First-principles data

When a free-standing (201) film of 12 cation layers cut from antipolar orthorhombic (Pbca) HfO2 (indexed on a 10.0 × 5.2 × 5.0 Å cell, bare) is calculated with one-shot HSE06 on r2SCAN+rVV10 orbitals and geometries (remark: not checked against measurements; the k-mesh can miss a band edge), the electron affinity from the bulk CBM, averaged over both surfaces is 1.04 eV.
We ran one-shot HSE06 on r2SCAN+rVV10 orbitals and geometries on a freestanding Hf0.5Zr0.5O2 membrane with (001) faces and 6 cation layers, derived from the antipolar orthorhombic Pbca polymorph (bare slab biaxially strained by +3%, Hf and Zr on alternating cation planes, indices based on a 10.0 × 5.2 × 5.1 Å unit cell) (remark: not checked against measurements; the k-mesh can miss a band edge) and found that its electron affinity from the bulk CBM, averaged over both surfaces is 3.45 eV.
We ran one-shot HSE06 on r2SCAN+rVV10 orbitals and geometries on a substrate-free ultrathin film of anatase-type TiO2 (parent space group I41/amd, (100) orientation, 8 cation layers) ((2×1) cell, 4 HCl(ads)/72 Å² on each side) (remark: not checked against measurements; sensitive to the arrangement of H; one-shot gaps come out too wide in this compound; the k-mesh can miss a band edge) and found that its electron affinity from the bulk CBM, averaged over both surfaces is 5.11 eV.
When a slab model of the tetragonal ZrO2 (112) surface (P42/nmc, free-standing, 8 cation layers) (orientation given for a 3.6 × 3.6 × 5.2 Å bulk cell, each surface carrying 5 adsorbed H2O per 37 Å²) is calculated with r2SCAN+rVV10 (remark: not checked against measurements; it may have no barrier to the lower form; some molecules are loosely bound and turn easily; sensitive to the arrangement of H; only metastable; the k-mesh can miss a band edge), the electron affinity from the bulk CBM, averaged over both surfaces is 1.43 eV.